Compound, Space group, Theory, Remark, ΔEf [eV per atom]
ScHfH4, R-3m, DFT (LDA), doubtful: it includes the strain energy of another functional's geometry, -0.8